DFT results

(100) NaCl-type YBi surface, slab: large | the study of adsorption in BEEF-vdW (on RPBE's structures) | BEEF-vdW ensemble standard deviation of the CO adsorption energy: 0.16 eV
(010) monoclinic CsRuIr2As3 surface in C2/m, #12 | the study of adsorption in BEEF-vdW (on RPBE's structures) | BEEF-vdW ensemble standard deviation of the CO adsorption energy: 0.19 eV